With r2SCAN, we obtain for zabuyelite (lithium carbonate) (300 K) a single-grain lattice thermal conductivity κl (a axis, 100 nm grain) of 8.8 W/m-K, a lattice thermal conductivity along the b axis within a single 100 nm grain of 7.8 W/m-K and a single-grain lattice thermal conductivity κl (c axis, 100 nm grain) of 5.5 W/m-K.
With r2SCAN, we obtain for Be2(BO3)F (space group R-3c) (600 K) a single-grain lattice thermal conductivity κl (a axis, 100 nm grain) of 7.2 W/m-K, a lattice thermal conductivity along the b axis within a single 100 nm grain of 7.2 W/m-K and a single-grain lattice thermal conductivity κl (c axis, 100 nm grain) of 5.5 W/m-K.
Calculations on AgRu(SO4)2 (space group C2/m) (300 K) with r2SCAN yield a single-grain lattice thermal conductivity κl (a axis, 100 nm grain) of 1.5 W/m-K, a lattice thermal conductivity along the b axis within a single 100 nm grain of 2.7 W/m-K and a single-grain lattice thermal conductivity κl (c axis, 100 nm grain) of 0.70 W/m-K.
With r2SCAN, we obtain for BaPd(PO4)2 (space group C2/m) (300 K) a single-grain lattice thermal conductivity κl (a axis, 100 nm grain) of 1.9 W/m-K, a lattice thermal conductivity along the b axis within a single 100 nm grain of 3.5 W/m-K and a single-grain lattice thermal conductivity κl (c axis, 100 nm grain) of 1.4 W/m-K.
With r2SCAN, we obtain for PbB5O7F3 (space group Cmc2_1) (300 K) a single-grain lattice thermal conductivity κl (a axis, 100 nm grain) of 1.7 W/m-K and a lattice thermal conductivity along the b axis within a single 100 nm grain of 0.61 W/m-K.
With r2SCAN, we obtain for LiLa(CO3)2 (space group C2/c) (at 600 K) a single-grain lattice thermal conductivity κl (a axis, 100 nm grain) of 1.7 W/m-K, a lattice thermal conductivity along the b axis within a single 100 nm grain of 1.2 W/m-K and a single-grain lattice thermal conductivity κl (c axis, 100 nm grain) of 1.3 W/m-K.
With r2SCAN, we obtain for CaB5O7F3 (space group Cmc21) (at 600 K) a single-grain lattice thermal conductivity κl (a axis, 100 nm grain) of 2.1 W/m-K, a lattice thermal conductivity along the b axis within a single 100 nm grain of 1.1 W/m-K and a single-grain lattice thermal conductivity κl (c axis, 100 nm grain) of 2.1 W/m-K.
Calculations on SrMg(CO3)2 (space group R-3) (at 300 K) with r2SCAN yield a single-grain lattice thermal conductivity κl (a axis, 100 nm grain) of 2.7 W/m-K, a lattice thermal conductivity along the b axis within a single 100 nm grain of 2.7 W/m-K and a single-grain lattice thermal conductivity κl (c axis, 100 nm grain) of 1.8 W/m-K.